* C15H10Cl2N2O2 (space group P-1): r2SCAN+rVV10 energy above the hull (EAH) 356 meV per atom, E_coh 5.15 eV/atom, density ρ 1.59 g cm⁻³
* monoclinic Al2Co2La2C (space group C2/m, #12): r²SCAN EFG tensor eigenvalue V_zz for La 2.88 ×10²¹ V/m², EFG asymmetry parameter η at the La site 0.71, size of the La NMR quadrupolar coupling C_Q 14.4 MHz, highest pure quadrupole resonance frequency of lanthanum 2.92 MHz, EFG tensor eigenvalue V_zz for Co -3.78 ×10²¹ V/m², EFG asymmetry parameter η at the Co site 0.63
* tetragonal SnRh4La2As3 (space group P-4m2, #115): r²SCAN incompressibility 136 GPa
* rhombohedral Ir4RhLa8 (space group R-3m, #166): r²SCAN E_f -0.7 eV/atom
* monoclinic WRb2Br4Cl2 (space group C2/m, #12): r2SCAN+U+rVV10 energy separation to the next valence band of the same spin 0.14 eV
* monoclinic Au2Ag5Ba4 (space group P2/m, #10): r²SCAN barium 5p occupation number per atom 6.0, barycentre of the filled part of the Ba 5p band referenced to the Fermi energy -14.23 eV, silver 4d occupation number per atom 9.9, barycentre of the filled part of the Ag 4d band referenced to the Fermi energy -4.87 eV, gold 5d occupation number per atom 9.8, barycentre of the filled part of the Au 5d band referenced to the Fermi energy -4.61 eV
* monoclinic C4H13Cl2N5O2 (space group C2/c, #15): r2SCAN+rVV10 energy offset between the first and second valence bands 0.08 eV
* monoclinic V2Ga3Y3O12 (space group C2/c, #15): r2SCAN+U yttrium 4d occupation number per atom 1.1, mean energy of the filled yttrium 4d states measured from the valence band edge -4.55 eV, gallium 4s occupation number per atom 0.5, mean energy of the filled gallium 4s states measured from the valence band edge -7.18 eV, gallium 4p occupation number per atom 0.8, mean energy of the filled gallium 4p states measured from the valence band edge -5.17 eV